First-principles data

| Compound | Space group | System | Functional | Remark | Workfunction [eV] |
|---|---|---|---|---|---|
| VSe2H | - | neutral V vacancy in a sheet, 48-atom cell | DFT-PBEsol | doubtful | 5.4 |
| Ti4GaAlN2 | P-6m2 | (11-20) surface, 4.5 Å film | DFT-PBEsol | - | 3.7 |
| Sr3AgIn | No. 63 | (001) surface, 11.3 Å thick layer | GAM | - | 2.8 |
| SrSiV2O8 | No. 147 | (11-20) surface, 7.9 Å thick layer | BEEF-vdW | - | 5.9 |
| LaAuAs | No. 194 | (11-20) surface, 8.8 Å thick layer | N12 | - | 3.5 |
| Y3PSe2 | - | (10-10) thin film, ≈14-Å-thick layer, film plane {211} in the underlying cubic frame, outermost Y exchanged for In | DFT-PBEsol | - | 4.2 |
| Hf2Zn3 | No. 63 | (001) surface, 4.2 Å thick layer | DFT (LDA) | - | 4.2 |
| Mg4Pd2Ag3 | No. 164 | (10-10) surface, 3.9 Å thick layer | DFT-HSE06 | doubtful | 3.6 |
| Y2Pd2In | No. 127 | (100) surface, 3.8 Å thick layer | DFT-r2SCAN | - | 3.2 |
| MgPtCuIn | No. 216 | (110) surface, 4.5 Å thick layer | DFT-HSE06 | - | 3.8 |
| HfNiGa | No. 189 | (10-10) surface, 11.8 Å thick layer | DFT-HSE06 | - | 4.1 |
| ZrTi3Nb3 | - | (001) thin film, thickness t ≈ 15 Å (ordered-cell indices) | OFR2 | - | 3.3 |
| Ni5Ga6 | No. 71 | (001) surface, 17.8 Å thick layer | DFT-PBEsol | - | 4.7 |
| Y3AuAl3Si2 | No. 189 | (10-10) surface, 6.0 Å thick layer | DFT-HSE06 | doubtful | 2.9 |
| Sr2Pd | No. 140 | (101) surface, 7.6 Å thick layer | TASK | doubtful: the cell's symmetry or starting geometry may have kept it from a lower structure | 2.2 |
| Nb3W | No. 166 | (0001) surface, 4.6 Å thick layer | HISS | - | 3.4 |
| Sc6Sn2Si | No. 189 | (10-10) surface, 13.3 Å thick layer | DFT (LDA) | - | 3.8 |
| HfSnSe2Te2 | No. 12 | (100) surface, 12.5 Å thick layer | DFT-r2SCAN | - | 5.6 |
| Ta3WRu2 | - | (101) thin film, ≈9-Å-thick layer, film plane {310} in the underlying cubic frame, outermost Ru exchanged for Cu | DFT-r2SCAN | - | 4.6 |
| Ni3In4 | C2/m | (110) surface, 7.8 Å film | DFT-r2SCAN | - | 4.2 |
| WTiSiGe3 | No. 5 | (100) surface, 4.2 Å thick layer | DFT-HSE06 | - | 4.7 |
| hexagonal Laves phase ZrV2 | - | (10-10) surface, 13.4 Å thick layer | HSE12s | - | 3.5 |
| Rb2Pd3S4 | Fddd | (010) surface, 8.0 Å film | HSE03 | - | 4.6 |
| RuIr5 | No. 65 | (100) surface, 7.6 Å thick layer | DFT-r2SCAN | - | 5.5 |